First-principles data

wurtzite ZnO [P63mc], Cu on Zn's site next to F on O's site, charge +1, Cs symmetry by PBEsol at r²SCAN's lattice → interatomic distance d_F–Zn from the defect F, averaged over 3 adjacent Zn atoms 2.093 angstrom